Relaxed structures from a DFT study of Ga on Si's site next to Si on C's site in SiC (P63mc)

They can include metastable forms and reference structures, such as a clean host or a free molecule. Learned potentials proposed many of the starting structures, and made any amorphous part.

A periodic cell (C199GaSi200, net moment 1 μB), relaxed in HSE06:
400
Lattice="15.3638 0 0 -7.6819 13.3055 0 0 0 20.1123" pbc="T T T"
Si -1.536 7.982 -0.001
Si 1.536 7.982 -0.001
Si 7.682 7.991 -0.001
Si -3.069 10.645 0
Si 0 10.644 0
Si 3.069 10.645 0
C 1.665 2.729 1.831
C 13.698 2.728 1.831
Si 7.682 13.273 1.844
C 3.163 0.005 1.887
C 6.172 0.003 1.883
C 9.191 0.003 1.883
C 12.2 0.004 1.887
C 4.637 2.666 1.883
C 7.682 2.667 1.883
C 10.726 2.666 1.883
C 0 5.315 1.885
C 3.095 5.345 1.879
C 6.151 5.328 1.883
C 9.212 5.328 1.883
C 12.268 5.345 1.879
C -1.535 7.979 1.886
C 1.534 7.979 1.886
C 4.603 7.971 1.883
C 7.682 7.991 1.888
C 10.76 7.971 1.883
C -6.114 10.598 1.889
C -3.062 10.64 1.889
C 0 10.641 1.887
C 3.061 10.64 1.889
C 6.113 10.598 1.889
Si 3.106 1.785 2.518
Si 6.158 1.777 2.514
Si 9.205 1.777 2.514
Si 12.257 1.785 2.518
Si 4.62 4.439 2.512
Si 7.682 4.438 2.513
Si 10.744 4.439 2.512
Si -1.573 4.459 2.504
Si 1.572 4.459 2.504
Si -3.074 7.098 2.516
Si 0 7.089 2.514
Si 3.074 7.098 2.516
Si 6.146 7.097 2.515
Si 9.217 7.097 2.515
Si -4.586 9.725 2.518
Si -1.53 9.75 2.516
Si 1.529 9.75 2.516
Si 4.585 9.724 2.518
Si 7.682 9.76 2.531
Si -3.018 12.419 2.516
Si 0 12.416 2.516
Si 3.017 12.419 2.516
Ga 0 2.114 2.644
Si -5.913 12.319 2.624
Si 5.912 12.318 2.624
C 3.075 1.769 4.417
C 6.148 1.772 4.408
C 9.215 1.772 4.408
C 12.288 1.769 4.417
C -1.542 4.427 4.405
C 1.541 4.427 4.405
C 4.611 4.434 4.406
C 7.682 4.435 4.406
C 10.752 4.434 4.406
C -3.072 7.091 4.408
C 0 7.089 4.406
C 3.071 7.091 4.408
C 6.145 7.096 4.408
C 9.218 7.096 4.408
C -4.602 9.747 4.412
C 4.602 9.747 4.412
C -1.534 9.751 4.408
C 1.533 9.751 4.408
C 7.682 9.762 4.423
C -3.06 12.415 4.412
C 0 12.414 4.41
C 3.059 12.415 4.412
C -6.103 12.394 4.482
C 6.102 12.394 4.482
C 0 1.783 4.567
Si 6.152 0 5.034
Si 9.211 0 5.034
Si 4.612 2.66 5.032
Si 7.682 2.661 5.03
Si 10.751 2.66 5.032
Si 0 5.313 5.024
Si 3.074 5.317 5.03
Si 6.146 5.321 5.029
Si 9.217 5.321 5.029
Si 12.289 5.317 5.03
Si -1.535 7.977 5.029
Si 1.534 7.977 5.029
Si 4.606 7.975 5.033
Si 7.682 7.981 5.033
Si 10.757 7.975 5.033
Si -3.067 10.64 5.032
Si 0 10.64 5.03
Si 3.066 10.64 5.032
Si 7.682 13.294 5.046
Si 3.098 0.002 5.063
Si 12.265 0.002 5.063
Si 1.549 2.659 5.073
Si 13.814 2.659 5.072
Si -6.134 10.624 5.064
Si 6.133 10.624 5.064
C 3.084 0.002 6.939
C 6.147 0 6.92
C 9.216 0 6.92
C 12.28 0.002 6.939
C 1.551 2.665 6.949
C 4.613 2.661 6.92
C 7.682 2.661 6.916
C 10.75 2.661 6.92
C 13.812 2.665 6.949
C 0 5.316 6.913
C 3.074 5.319 6.917
C 6.146 5.321 6.915
C 9.217 5.321 6.915
C 12.289 5.319 6.917
C -1.536 7.979 6.915
C 1.535 7.979 6.915
C 4.608 7.979 6.919
C 7.682 7.979 6.92
C 10.755 7.979 6.919
C -3.071 10.642 6.918
C 0 10.642 6.916
C 3.071 10.641 6.918
C 6.143 10.631 6.939
C 9.221 10.631 6.94
C 7.682 13.289 6.935
Si 7.682 0.888 7.547
Si 6.147 3.548 7.545
Si 9.216 3.548 7.545
Si -1.537 6.205 7.543
Si 1.536 6.205 7.543
Si 4.609 6.206 7.545
Si 7.682 6.206 7.545
Si 10.754 6.206 7.545
Si -3.072 8.867 7.545
Si 0 8.867 7.543
Si 3.071 8.867 7.545
Si -1.535 11.53 7.545
Si 1.535 11.53 7.545
Si 1.538 0.883 7.556
Si 4.616 0.89 7.556
Si 10.747 0.89 7.556
Si 13.825 0.883 7.556
Si 0 3.546 7.554
Si 3.081 3.55 7.559
Si 12.282 3.55 7.559
Si 6.144 8.86 7.556
Si 9.219 8.86 7.556
Si -4.606 11.528 7.554
Si 4.605 11.528 7.554
Si 7.682 11.521 7.561
C 1.537 0.885 9.444
C 4.613 0.889 9.444
C 7.682 0.888 9.437
C 10.751 0.889 9.444
C 13.826 0.885 9.444
C 0 3.548 9.442
C 3.078 3.55 9.446
C 6.147 3.549 9.437
C 9.216 3.549 9.437
C 12.285 3.55 9.446
C -1.537 6.208 9.434
C 1.537 6.208 9.434
C 4.61 6.208 9.436
C 7.682 6.208 9.436
C 10.754 6.208 9.436
C -3.073 8.868 9.436
C 0 8.869 9.434
C 3.072 8.868 9.436
C 6.145 8.865 9.443
C 9.218 8.865 9.443
C -4.608 11.529 9.442
C -1.536 11.531 9.436
C 1.535 11.531 9.436
C 4.607 11.529 9.442
C 7.682 11.526 9.447
Si 3.075 -0.001 10.059
Si 6.147 0 10.058
Si 9.216 0 10.058
Si 12.288 -0.001 10.059
Si 1.538 2.662 10.058
Si 4.613 2.663 10.062
Si 7.682 2.662 10.057
Si 10.75 2.663 10.062
Si 13.825 2.662 10.058
Si -3.075 5.323 10.059
Si 0 5.323 10.056
Si 3.074 5.323 10.059
Si 6.146 5.322 10.057
Si 9.217 5.322 10.057
Si -4.609 7.98 10.058
Si -1.536 7.982 10.055
Si 1.536 7.982 10.055
Si 4.608 7.98 10.058
Si 7.682 7.979 10.061
Si -6.145 10.64 10.061
Si -3.071 10.642 10.057
Si 0 10.643 10.056
Si 3.07 10.642 10.057
Si 6.144 10.64 10.061
Si 7.682 13.303 10.06
C 0 0 11.943
C 3.075 0 11.942
C 6.147 0 11.942
C 9.216 0 11.942
C 12.288 0 11.942
C -1.538 2.663 11.942
C 1.537 2.663 11.942
C 4.612 2.663 11.944
C 7.682 2.662 11.942
C 10.752 2.663 11.944
C -3.074 5.325 11.942
C 0 5.325 11.939
C 3.073 5.325 11.942
C 6.146 5.323 11.942
C 9.218 5.323 11.942
C -4.609 7.983 11.942
C -1.536 7.984 11.941
C 1.536 7.984 11.941
C 4.608 7.983 11.942
C 7.682 7.982 11.944
C -6.144 10.643 11.944
C -3.071 10.643 11.94
C 0 10.644 11.941
C 3.07 10.643 11.94
C 6.144 10.643 11.944
Si 0 1.776 12.565
Si 3.074 1.776 12.567
Si 6.147 1.774 12.57
Si 9.216 1.774 12.57
Si 12.289 1.776 12.567
Si -1.537 4.439 12.565
Si 1.536 4.439 12.565
Si 4.609 4.437 12.57
Si 7.682 4.436 12.57
Si 10.754 4.437 12.57
Si -3.072 7.098 12.57
Si 0 7.098 12.569
Si 3.072 7.098 12.57
Si 6.145 7.097 12.571
Si 9.219 7.097 12.571
Si -4.607 9.757 12.567
Si -1.536 9.757 12.57
Si 1.535 9.757 12.57
Si 4.606 9.757 12.567
Si 7.682 9.757 12.569
Si -6.145 12.419 12.566
Si -3.07 12.417 12.566
Si 0 12.418 12.57
Si 3.069 12.417 12.566
Si 6.144 12.419 12.566
C 0 1.779 14.453
C 3.074 1.777 14.455
C 6.147 1.774 14.46
C 9.216 1.774 14.46
C 12.289 1.777 14.455
C -1.537 4.444 14.453
C 1.536 4.444 14.453
C 4.609 4.438 14.46
C 7.682 4.437 14.461
C 10.754 4.438 14.46
C -3.073 7.101 14.46
C 0 7.1 14.461
C 3.072 7.101 14.46
C 6.145 7.099 14.462
C 9.218 7.099 14.462
C -4.605 9.758 14.456
C -1.535 9.758 14.461
C 1.535 9.758 14.461
C 4.604 9.758 14.456
C 7.682 9.759 14.458
C -6.144 12.42 14.455
C -3.068 12.417 14.454
C 0 12.418 14.461
C 3.067 12.417 14.454
C 6.143 12.42 14.455
Si 0 0.003 15.069
Si 3.08 -0.001 15.066
Si 6.147 0.001 15.08
Si 9.216 0.001 15.08
Si 12.283 -0.001 15.066
Si -1.538 2.671 15.065
Si 1.537 2.671 15.065
Si 4.611 2.663 15.077
Si 7.682 2.663 15.081
Si 10.752 2.663 15.077
Si -3.074 5.328 15.077
Si 0 5.327 15.078
Si 3.073 5.328 15.077
Si 6.146 5.325 15.081
Si 9.217 5.325 15.081
Si -4.608 7.986 15.081
Si -1.536 7.985 15.083
Si 1.536 7.985 15.083
Si 4.608 7.986 15.081
Si 7.682 7.986 15.081
Si -6.14 10.644 15.069
Si -3.071 10.645 15.08
Si 0 10.645 15.083
Si 3.07 10.645 15.08
Si 6.14 10.644 15.069
C -1.541 2.679 16.942
C 1.54 2.679 16.942
C -6.136 10.642 16.949
C 6.135 10.642 16.949
C -4.595 13.303 16.944
C 4.594 13.303 16.943
C 0 0.006 16.958
C 6.148 0.001 16.966
C 9.215 0.001 16.966
C 4.613 2.664 16.96
C 7.681 2.664 16.965
C 10.75 2.664 16.96
C -3.075 5.331 16.961
C 0 5.327 16.964
C 3.074 5.331 16.961
C 6.146 5.326 16.966
C 9.217 5.326 16.966
C -4.609 7.987 16.967
C -1.536 7.986 16.969
C 1.536 7.986 16.969
C 4.608 7.987 16.967
C 7.682 7.988 16.967
C -3.071 10.646 16.967
C 0 10.646 16.969
C 3.07 10.646 16.967
Si 1.566 0.907 17.54
Si 13.797 0.907 17.54
Si 7.681 11.51 17.548
Si 4.615 0.891 17.591
Si 7.682 0.891 17.594
Si 10.748 0.891 17.591
Si 0 3.552 17.586
Si 3.081 3.558 17.582
Si 6.147 3.552 17.594
Si 9.216 3.552 17.594
Si 12.282 3.558 17.582
Si -1.537 6.212 17.595
Si 1.536 6.212 17.595
Si 4.61 6.214 17.593
Si 7.682 6.214 17.596
Si 10.753 6.214 17.593
Si -3.072 8.873 17.597
Si 0 8.872 17.598
Si 3.071 8.873 17.597
Si 6.144 8.873 17.594
Si 9.22 8.873 17.594
Si -4.607 11.535 17.588
Si -1.535 11.534 17.597
Si 1.535 11.534 17.597
Si 4.606 11.535 17.588
C 1.584 0.917 19.409
C 13.779 0.917 19.409
C 7.681 11.5 19.426
C 4.617 0.892 19.484
C 7.682 0.893 19.484
C 10.746 0.892 19.484
C 0 3.547 19.481
C 3.09 3.563 19.465
C 6.149 3.555 19.485
C 9.214 3.555 19.485
C 12.273 3.563 19.465
C -1.538 6.21 19.488
C 1.537 6.21 19.488
C 4.613 6.216 19.483
C 7.682 6.218 19.488
C 10.75 6.216 19.483
C -3.072 8.872 19.49
C 0 8.871 19.491
C 3.071 8.872 19.49
C 6.144 8.876 19.488
C 9.22 8.876 19.488
C -4.606 11.536 19.485
C -1.535 11.534 19.49
C 1.534 11.534 19.49
C 4.605 11.536 19.485
Si -0.001 0.03 19.804
Si 3.084 0.004 20.103
Si 6.152 0.004 20.109
Si 9.212 0.004 20.109
Si 12.279 0.004 20.103
Si 1.557 2.678 20.088
Si 4.615 2.668 20.107
Si 7.682 2.667 20.109
Si 10.748 2.668 20.107
Si 13.806 2.678 20.088
Si 0 5.32 20.109
Si 3.08 5.328 20.103
Si 6.147 5.328 20.108
Si 9.216 5.328 20.108
Si 12.283 5.328 20.103
Si -4.609 7.985 20.108
Si 4.608 7.985 20.108
Si -6.14 10.65 20.105
Si 6.139 10.65 20.105

A periodic cell (C199GaSi200, charge -1), relaxed in HSE06:
400
Lattice="15.3638 0 0 -7.6819 13.3055 0 0 0 20.1123" pbc="T T T"
Si 6.149 0.003 -0.001
Si 9.215 0.003 -0.001
Si 7.682 2.664 -0.002
Si 0 5.318 0.004
Si -4.609 7.981 -0.002
Si -1.537 7.981 0.001
Si 1.536 7.981 0.001
Si 4.609 7.981 -0.002
Si 7.682 7.986 -0.002
Si -3.073 10.644 0.002
Si 0 10.644 0.001
Si 3.072 10.645 0.002
C 1.674 2.767 1.841
C 13.69 2.766 1.841
Si 0 0.009 1.87
C 3.152 0.002 1.887
C 6.17 0.002 1.884
C 9.194 0.002 1.884
C 12.212 0.001 1.887
C 4.635 2.664 1.885
C 7.682 2.664 1.884
C 10.729 2.664 1.885
C 0 5.326 1.888
C 6.15 5.324 1.883
C 9.214 5.324 1.883
C 3.095 5.357 1.882
C 12.268 5.357 1.882
C -1.535 7.983 1.887
C 1.535 7.983 1.887
C 4.601 7.966 1.884
C 7.682 7.981 1.886
C 10.763 7.966 1.884
C -6.104 10.571 1.887
C -3.064 10.639 1.889
C 0 10.643 1.887
C 3.063 10.639 1.889
C 6.104 10.571 1.886
Si 3.087 1.79 2.514
Si 6.154 1.777 2.513
Si 9.209 1.777 2.513
Si 12.277 1.79 2.514
Si 4.613 4.439 2.51
Si 7.682 4.436 2.512
Si 10.751 4.439 2.51
Si -1.574 4.462 2.504
Si 1.573 4.462 2.504
Si -3.076 7.099 2.515
Si 0 7.092 2.513
Si 3.075 7.1 2.515
Si 6.145 7.094 2.513
Si 9.219 7.094 2.513
Si -4.589 9.717 2.515
Si 4.588 9.717 2.514
Si -1.532 9.753 2.515
Si 1.531 9.753 2.515
Si 7.682 9.754 2.523
Si -3.03 12.422 2.514
Si 0 12.418 2.515
Si 3.029 12.422 2.514
Ga 0 2.063 2.623
Si -5.947 12.299 2.595
Si 5.947 12.299 2.595
C 3.07 1.773 4.417
C 6.147 1.774 4.409
C 9.216 1.774 4.409
C 12.293 1.773 4.417
C -1.544 4.439 4.409
C 1.543 4.439 4.409
C 4.61 4.436 4.407
C 7.682 4.435 4.406
C 10.753 4.436 4.407
C -3.073 7.096 4.41
C 0 7.096 4.408
C 3.072 7.096 4.41
C 6.145 7.096 4.408
C 9.218 7.096 4.408
C -4.603 9.747 4.412
C 4.603 9.748 4.412
C -1.534 9.755 4.408
C 1.534 9.755 4.408
C 7.682 9.76 4.419
C -3.062 12.417 4.411
C 0 12.417 4.41
C 3.061 12.417 4.411
C -6.107 12.394 4.471
C 6.107 12.394 4.471
C 0 1.807 4.588
Si 0 0.007 5.028
Si 6.149 0.001 5.031
Si 9.214 0.001 5.031
Si 4.606 2.66 5.028
Si 7.682 2.661 5.028
Si 10.757 2.66 5.028
Si -3.073 5.321 5.03
Si 0 5.316 5.022
Si 3.072 5.321 5.03
Si 6.145 5.321 5.027
Si 9.218 5.321 5.027
Si -4.607 7.978 5.032
Si -1.535 7.98 5.027
Si 1.535 7.98 5.027
Si 4.607 7.978 5.032
Si 7.682 7.983 5.029
Si -3.07 10.643 5.029
Si 0 10.643 5.028
Si 3.07 10.643 5.028
Si 3.089 0.003 5.052
Si 12.275 0.003 5.052
Si -1.539 2.67 5.07
Si 1.538 2.67 5.07
Si -6.136 10.63 5.056
Si 6.136 10.63 5.056
C 3.082 0.003 6.935
C 6.147 0.001 6.919
C 9.216 0.001 6.919
C 12.282 0.003 6.935
C 4.613 2.663 6.92
C 7.682 2.662 6.916
C 10.75 2.663 6.92
C 0 5.32 6.915
C 3.076 5.323 6.92
C 6.146 5.322 6.916
C 9.217 5.322 6.915
C 12.287 5.323 6.92
C -1.536 7.982 6.916
C 1.536 7.982 6.915
C 4.61 7.981 6.919
C 7.682 7.98 6.919
C 10.754 7.981 6.919
C -3.072 10.643 6.917
C 0 10.644 6.916
C 3.072 10.643 6.917
C 6.144 10.632 6.937
C 9.22 10.633 6.937
C 7.682 13.292 6.931
C 1.555 2.672 6.954
C 13.808 2.672 6.954
Si 7.682 0.888 7.545
Si 6.147 3.549 7.543
Si 9.217 3.549 7.543
Si -1.537 6.206 7.542
Si 1.536 6.206 7.542
Si 4.609 6.208 7.545
Si 7.682 6.207 7.543
Si 10.754 6.208 7.545
Si -3.073 8.869 7.543
Si 0 8.869 7.542
Si 3.072 8.869 7.543
Si -4.608 11.531 7.549
Si -1.536 11.532 7.543
Si 1.536 11.532 7.543
Si 4.608 11.531 7.549
Si 1.536 0.887 7.55
Si 4.613 0.891 7.552
Si 10.75 0.891 7.552
Si 13.828 0.887 7.55
Si 0 3.547 7.552
Si 3.082 3.552 7.56
Si 12.282 3.552 7.56
Si 6.145 8.863 7.552
Si 9.218 8.863 7.552
Si 7.682 11.527 7.555
C 1.537 0.886 9.443
C 4.612 0.89 9.442
C 7.682 0.888 9.436
C 10.751 0.89 9.442
C 13.827 0.886 9.443
C 6.147 3.549 9.437
C 9.216 3.549 9.437
C 0 3.55 9.444
C 3.08 3.552 9.449
C 12.283 3.552 9.449
C -1.537 6.209 9.436
C 1.537 6.209 9.436
C 4.61 6.209 9.437
C 7.682 6.208 9.436
C 10.753 6.209 9.437
C -3.073 8.869 9.435
C 0 8.87 9.435
C 3.073 8.869 9.435
C 6.146 8.866 9.442
C 9.218 8.866 9.442
C -4.608 11.53 9.44
C -1.536 11.532 9.435
C 1.536 11.532 9.435
C 4.608 11.53 9.44
C 7.682 11.527 9.445
Si 0 -0.001 10.058
Si 3.074 0.001 10.057
Si 6.147 0.001 10.057
Si 9.217 0.001 10.057
Si 12.29 0.001 10.057
Si -1.539 2.662 10.057
Si 1.538 2.662 10.057
Si 4.613 2.663 10.061
Si 7.682 2.662 10.056
Si 10.751 2.663 10.061
Si -3.075 5.324 10.059
Si 0 5.323 10.056
Si 3.075 5.324 10.059
Si 6.146 5.322 10.056
Si 9.217 5.322 10.056
Si -4.609 7.981 10.057
Si -1.536 7.982 10.055
Si 1.536 7.983 10.055
Si 4.609 7.981 10.057
Si 7.682 7.98 10.059
Si -6.145 10.642 10.058
Si -3.072 10.643 10.055
Si 0 10.644 10.055
Si 3.071 10.643 10.055
Si 6.145 10.642 10.058
C 0 0 11.941
C 3.075 0 11.941
C 6.147 0 11.941
C 9.216 0 11.941
C 12.289 0 11.941
C -1.538 2.663 11.942
C 1.537 2.663 11.942
C 4.612 2.662 11.945
C 7.682 2.661 11.942
C 10.752 2.662 11.945
C -3.074 5.325 11.943
C 0 5.325 11.94
C 3.073 5.325 11.943
C 6.146 5.323 11.942
C 9.218 5.323 11.942
C -4.608 7.982 11.941
C -1.536 7.984 11.941
C 1.536 7.984 11.941
C 4.608 7.982 11.941
C 7.682 7.982 11.943
C -6.144 10.643 11.942
C -3.071 10.643 11.939
C 0 10.644 11.941
C 3.07 10.643 11.939
C 6.144 10.643 11.942
Si 0 1.775 12.566
Si 3.074 1.775 12.568
Si 6.147 1.774 12.571
Si 9.217 1.774 12.571
Si 12.29 1.775 12.568
Si -1.536 4.438 12.567
Si 1.536 4.438 12.567
Si 4.609 4.436 12.571
Si 7.682 4.435 12.57
Si 10.754 4.436 12.571
Si -3.072 7.098 12.571
Si 0 7.097 12.57
Si 3.072 7.098 12.571
Si 6.145 7.096 12.571
Si 9.219 7.096 12.571
Si -4.606 9.756 12.567
Si -1.536 9.757 12.57
Si 1.535 9.757 12.57
Si 4.606 9.756 12.567
Si 7.682 9.756 12.568
Si -6.145 12.419 12.566
Si -3.07 12.417 12.567
Si 0 12.418 12.57
Si 3.07 12.417 12.567
Si 6.145 12.419 12.566
C 0 1.777 14.453
C 3.074 1.775 14.456
C 6.147 1.773 14.46
C 9.216 1.773 14.46
C 12.289 1.775 14.456
C -1.537 4.441 14.454
C 1.536 4.441 14.454
C 4.609 4.437 14.46
C 7.682 4.436 14.461
C 10.754 4.437 14.46
C -3.072 7.099 14.46
C 0 7.098 14.461
C 3.072 7.099 14.46
C 6.145 7.097 14.461
C 9.219 7.097 14.461
C -4.604 9.756 14.454
C -1.535 9.757 14.461
C 1.535 9.757 14.461
C 4.604 9.756 14.454
C 7.682 9.757 14.456
C -6.144 12.418 14.454
C -3.068 12.416 14.454
C 0 12.417 14.461
C 3.068 12.416 14.454
C 6.144 12.418 14.454
Si 0 0.001 15.072
Si 6.146 -0.001 15.082
Si 9.217 -0.001 15.082
Si -1.537 2.668 15.07
Si 1.536 2.668 15.07
Si 4.61 2.661 15.079
Si 7.682 2.661 15.083
Si 10.753 2.661 15.079
Si -3.073 5.325 15.08
Si 0 5.324 15.082
Si 3.072 5.325 15.08
Si 6.145 5.323 15.083
Si 9.218 5.323 15.083
Si -4.608 7.984 15.081
Si -1.536 7.984 15.084
Si 1.536 7.984 15.084
Si 4.607 7.984 15.081
Si 7.682 7.984 15.081
Si -6.14 10.642 15.068
Si -3.071 10.644 15.081
Si 0 10.644 15.084
Si 3.071 10.644 15.081
Si 6.139 10.642 15.069
Si -4.603 13.303 15.069
Si 4.603 13.303 15.069
C -1.54 2.675 16.945
C 1.539 2.675 16.945
C -6.135 10.637 16.944
C 6.134 10.637 16.944
C -4.597 13.301 16.945
C 4.596 13.301 16.945
C 0 0.001 16.956
C 6.147 0 16.966
C 9.216 -0.001 16.966
C 4.613 2.661 16.96
C 7.682 2.662 16.966
C 10.751 2.661 16.96
C -3.074 5.328 16.961
C 0 5.324 16.966
C 3.074 5.328 16.961
C 6.146 5.323 16.966
C 9.217 5.323 16.966
C -4.608 7.984 16.965
C -1.536 7.984 16.969
C 1.536 7.984 16.969
C 4.607 7.984 16.965
C 7.682 7.984 16.965
C -3.071 10.644 16.967
C 0 10.644 16.969
C 3.071 10.644 16.967
Si 7.682 11.503 17.549
Si 1.561 0.903 17.553
Si 4.612 0.888 17.594
Si 7.682 0.888 17.596
Si 10.751 0.888 17.594
Si 13.802 0.903 17.553
Si 0 3.548 17.595
Si 6.146 3.549 17.596
Si 9.217 3.549 17.596
Si 3.079 3.555 17.588
Si 12.284 3.555 17.588
Si -1.537 6.209 17.599
Si 1.536 6.209 17.599
Si 4.609 6.211 17.595
Si 7.682 6.211 17.597
Si 10.754 6.211 17.595
Si -3.072 8.871 17.599
Si 0 8.87 17.6
Si 3.072 8.871 17.599
Si 6.143 8.869 17.594
Si 9.22 8.869 17.594
Si -4.609 11.533 17.591
Si -1.536 11.532 17.599
Si 1.536 11.532 17.599
Si 4.609 11.533 17.591
C 1.578 0.911 19.417
C 13.786 0.911 19.417
C 7.682 11.482 19.412
C 4.615 0.889 19.485
C 7.682 0.89 19.485
C 10.748 0.889 19.485
C 0 3.547 19.486
C 3.088 3.56 19.467
C 6.149 3.551 19.486
C 9.215 3.551 19.486
C 12.276 3.56 19.467
C -1.537 6.209 19.489
C 1.537 6.209 19.489
C 4.613 6.212 19.483
C 7.682 6.212 19.487
C 10.751 6.212 19.483
C -3.072 8.87 19.49
C 0 8.87 19.491
C 3.072 8.87 19.49
C 6.143 8.867 19.484
C 9.221 8.867 19.485
C -4.608 11.532 19.485
C -1.536 11.532 19.49
C 1.535 11.532 19.49
C 4.608 11.532 19.485
Si 0 -0.001 19.845
Si 3.076 0.002 20.109
Si 12.288 0.002 20.109
Si 1.554 2.674 20.109
Si 4.611 2.665 20.11
Si 10.752 2.665 20.11
Si 13.81 2.674 20.109
Si 3.079 5.326 20.11
Si 6.146 5.324 20.109
Si 9.217 5.324 20.109
Si 12.285 5.326 20.11
Si -6.144 10.642 20.108
Si 6.144 10.642 20.107
